DFT results

| crystal | case | functional | remark | result |
|---|---|---|---|---|
| α-PbO2-like TiO2 with 1 Ti → Be and 1 O vacancy per 12-formula-unit cell | lowest arrangement found, stress-free, space group P1 | r2SCAN+rVV10 | not checked against measurements; the α-PbO2-type cell's phonons weren't tested | mean bond distance around Ti 1.929 Å; effective coordination number (ECN) of titanium 5.3; mean bond distance around Be 1.563 Å; effective coordination number (ECN) of beryllium 3 |
| N2H4 on (CH3)3CN-precovered Mo(110) (1.7 (CH3)3CN/nm²) | 1.75 nm² cell | r2SCAN+rVV10//rev-vdW-DF2 | the same calculation in rev-vdW-DF2 missed its lab check on clean surfaces; the clean surface's cell may differ in width | weakening of adsorption relative to the clean surface (positive if weaker) 0.11 eV |